[HSE06 hybrid DFT] Mg4CdZnO6 (P-3m1), -2.4% uniaxial strain along [0001], other dimensions held: theoretical band gap E_g = 4.09 eV
[sX-LDA] Sc2O2S (No. 164): theoretical band gap E_g = 2.93 eV
[HSE06 hybrid DFT] Rh2PtAl3 intermetallic (No. 123), on the lattice of Rh2CuAl3: theoretical band gap E_g = 0.00 eV
[HSE12s] InGaSe2 (Pmn21), on the lattice of InGaS2: theoretical band gap E_g = 1.26 eV